Calculated properties

- LaNi₄Sn (Cmmm): r2SCAN meta-GGA unscreened plasma frequency 4.18 eV, √⟨v_F²⟩ 3.61 ×10⁵ m/s, interconnect figure of merit ρλ 10.9 ×10⁻¹⁶ Ω m², minimum plasma frequency 3.69 eV, Drude plasma energy (maximum over directions) 4.85 eV, ρ × λ (best axis) 8.54 ×10⁻¹⁶ Ω m²
- Ti₂Nb₅Rh (Pbam): r2SCAN meta-GGA unscreened plasma frequency 4.99 eV, √⟨v_F²⟩ 3.70 ×10⁵ m/s, interconnect figure of merit ρλ 7.80 ×10⁻¹⁶ Ω m², minimum plasma frequency 3.58 eV, Drude plasma energy (maximum over directions) 5.87 eV, ρ × λ (best axis) 5.55 ×10⁻¹⁶ Ω m²
- LaPtIn₅ (P4/mmm): r2SCAN meta-GGA unscreened plasma frequency 5.21 eV, √⟨v_F²⟩ 7.85 ×10⁵ m/s, interconnect figure of merit ρλ 15.2 ×10⁻¹⁶ Ω m², minimum plasma frequency 4.42 eV, Drude plasma energy (maximum over directions) 5.56 eV, ρ × λ (best axis) 13.6 ×10⁻¹⁶ Ω m²
- AgPd₂Se₄ (Fd3̄m): r2SCAN meta-GGA unscreened plasma frequency 2.59 eV, √⟨v_F²⟩ 3.15 ×10⁵ m/s, interconnect figure of merit ρλ 25.3 ×10⁻¹⁶ Ω m²
- Ni2S (Cmc21): r2SCAN meta-GGA unscreened plasma frequency 2.97 eV, √⟨v_F²⟩ 2.73 ×10⁵ m/s, interconnect figure of merit ρλ 17.1 ×10⁻¹⁶ Ω m², minimum plasma frequency 2.47 eV, Drude plasma energy (maximum over directions) 3.71 eV, ρ × λ (best axis) 11.8 ×10⁻¹⁶ Ω m²
- Sc₂FePtC (P4/mmm): r2SCAN meta-GGA unscreened plasma frequency 3.96 eV, √⟨v_F²⟩ 3.77 ×10⁵ m/s, interconnect figure of merit ρλ 13.2 ×10⁻¹⁶ Ω m², minimum plasma frequency 3.43 eV, Drude plasma energy (maximum over directions) 4.85 eV, ρ × λ (best axis) 10.2 ×10⁻¹⁶ Ω m²
- V₃Zn₂C (P4₁32): r2SCAN meta-GGA unscreened plasma frequency 2.67 eV, √⟨v_F²⟩ 2.53 ×10⁵ m/s, interconnect figure of merit ρλ 18.9 ×10⁻¹⁶ Ω m²
- ZrVFe (Imma): r2SCAN meta-GGA unscreened plasma frequency 3.79 eV, √⟨v_F²⟩ 3.57 ×10⁵ m/s, interconnect figure of merit ρλ 12.8 ×10⁻¹⁶ Ω m², minimum plasma frequency 3.64 eV, Drude plasma energy (maximum over directions) 3.92 eV, ρ × λ (best axis) 11.7 ×10⁻¹⁶ Ω m²